Calculated properties

HSE06@PBE run on Ga3P2N in Cc, ε_[010] = -1.6%, uniaxial finished: calculated band gap = 1.8 eV
PBEsol+D3(BJ) run on rhombohedral perovskite rubidium germanium iodide, under biaxial strain of -3% in the (10-10) plane (remark: doubtful: the gap is so narrow that the bands may be crossed or inverted) finished: calculated band gap = 0.0 eV
HSE06@PBE run on germanium monosulfide, nanosheet, +3% in-plane biaxial strain finished: calculated band gap = 2.6 eV
GGA-PBE run on PdAuSb8 in C222 finished: calculated band gap = 0.0 eV